First-principles data

Calculations on Th2NAsO (P3m1) (+1.5% biaxial strain in the (0001) plane) with r2SCAN+D3(BJ)-ATM yield a mean atomic volume of 20 Å3/atom. With HSE, we obtain for Rh2Sn3Pb (Fmm2) (at 12 GPa) a mean atomic volume of 18 Å3/atom.